Computed values

* solute Cu at the Σ11 (113) [1-10] symmetric tilt boundary of a bcc Mo bicrystal, 1.01 solute atoms per nm²: DFT-r2SCAN (remark: this method missed its lab check) strongest-binding-site segregation energy, relative to the most stable site in bulk Mo (negative if bound) -1.09 eV